Simulation summary

Ni(CH3CH(CH3)NC(CH3)NC(CH3)CH3)(iPr-amd) adsorbed on Al-terminated Ni2Al3(10-11) (iPr-amd: N,N'-diisopropylacetamidinate) was studied in rev-vdW-DF2 (remark: some starts fell apart, so it may be short-lived), where its shortest Ni–Al bond length between adsorbate and surface equals 2.38 Å, its shortest C–Al bond length between adsorbate and surface equals 2.10 Å, its shortest N–Al bond length between adsorbate and surface equals 1.95 Å, its maximum C–C bond distance in the adsorbate equals 1.54 Å, its d_max(C-N) within the adsorbate equals 1.55 Å and its d_max(Ni-N) within the adsorbate equals 2.05 Å.